According to r²SCAN, a Ni6Al2O9(2-1-12) slab (P-31m) has a surface energy of 1.14 J/m².